First-principles data

| Formula | Symmetry | Method | Formation energy [eV/atom] |
|---|---|---|---|
| HfZr$_{2}$Se$_{6}$ | P$\bar{3}$1c | rev-vdW-DF2 | -1.37 |
| CeNi2Al3 | P6/mmm | GGA-PBEsol | -0.58 |